Computed values

According to HSE06 hybrid DFT, an unsaturated bond on a Ge atom bonded to three O atoms, close to the interface of GeO2 on Ge(111) (at a depth of 5.9 Å in amorphous GeO2 from interface 2) (remark: one site in one model; this method missed its lab check) has a transition level above valence band of Ge (0/-1) of 0.50 eV. According to r2SCAN meta-GGA, an O-vacancy center plus extra F in the near-interface region of the Al2O3/Ge(001) structure (0.4 Å deep in a-Al2O3 from interface 1 (top (001) surface of Ge)) (remark: one site in one model; includes a wider rearrangement of the stack; its depth differs with its charge; the same calculation in HSE06 missed its lab check) has a transition level above valence band of Ge (+1/-1) of 0.16 eV.